[HSE06] BaCaPtAl (R3m): DOS within ~0.4 eV of EF = 0.752 states/eV per atom
[r2SCAN] Hf2MoPtSi2 (No. 31), (110)-oriented surface, 9.7-Å-thick slab: mean NN distance = 2.539 angstrom, slab thickness d between the centres of the outermost atoms = 8.917 angstrom, minimum interatomic distance = 2.376 angstrom
[r2SCAN] MgLaRhGe2 (I-4m2), Ba substituting for La, 1 in 5: DOS within ~0.4 eV of EF = 0.541 states/eV per atom
[r2SCAN] Sr2CaO3 (P-3m1), (10-10) surface, 12.3 Å film: ionisation energy = 3.10 eV